Within r²SCAN with spin-orbit coupling in second variation, tetragonal FeNi4 (I4/m) is found to have a r2SCAN orbital moment on the atom with the largest magnetic moment of 0.047 Bohr magnetons.